formula & case & functional & remark & relative resistivity change in a transverse magnetic field (orbital effect, averaged over three axes, B times mean free path of 100 T nm) [%] & relative resistivity change in a transverse magnetic field (orbital effect, averaged over three axes, B times mean free path of 1000 T nm) [%] & longitudinal orbital magnetoresistance Δρ/ρ at Bℓ = 100 T nm, averaged over three axes [%] & longitudinal orbital magnetoresistance Δρ/ρ at Bℓ = 1000 T nm, averaged over three axes [%] \\
\hline
Heusler Au2InSc & crystal structure from r2SCAN & r2SCAN + Boltzmann transport with a constant mean free path & not checked against measurements & 1.4 & 43 & 1.0 & 14 \\
beta-IrSn4 & crystal structure from r2SCAN & PBEsol + Boltzmann transport with a constant mean free path & not checked against measurements & 5.7 & 91 & 2.7 & 33 \\